LAK predicts that ScInN₂ (space group P4/mmm, no. 123) (ε_[110] = -1%, uniaxial) has an electron band mass of 0.15 m₀.